compound & case & theory & calculated band gap [eV] \\
\hline
titanium(IV) selenide & 2D sheet & DFT-LDA & 0.00 \\